DFT results

## alpha-CdP2
a calculation of effective masses (r²SCAN on HSE06's structure, without spin-orbit coupling) results
direction-averaged hole mass: 0.64 m₀
conduction-band density of states effective mass: 1.54 m₀
minimum directional electron effective mass: 0.49 m₀
electron effective mass in the heaviest direction: 1.07 m₀
energy separation to the next conduction band at the CBM: 0.25 eV
density of states effective mass of holes m_dh: 1.11 m₀

## orthorhombic AgI in Cmcm
r²SCAN, averaged at 300 K results
direction-averaged hole mass: 0.50 m₀